Calculated properties

r2SCAN predicts that La$_3$Pd$_4$Ga$_2$ in #12 has an elastic stiffness constant C$_{44}$ of 9.7 GPa, an elastic stiffness constant C$_{55}$ of 21.9 GPa, an elastic stiffness constant C$_{66}$ of 15.5 GPa, an elastic stiffness constant C$_{15}$ of -8.6 GPa, an elastic stiffness constant C$_{25}$ of -15.4 GPa and an elastic stiffness constant C$_{35}$ of -3.5 GPa.
r2SCAN gives Ta$_4$MoAs$_4$ in #87 a Ta 5d partial density of states at the Fermi level per eV per Ta atom of 0.48, a Mo 4d partial density of states at the Fermi level per eV per Mo atom of 0.29, an As 4s partial density of states at the Fermi level per eV per As atom of 0.006 and an As 4p partial density of states at the Fermi level per eV per As atom of 0.092.
r²SCAN+U+rVV10 predicts that WMo$_2$Br$_{12}$ in #162 has a separation of the two highest valence bands in the VBM spin channel of 0.01 eV.
r²SCAN+rVV10 predicts that POCl2F in P21/c has an incompressibility of 10 GPa.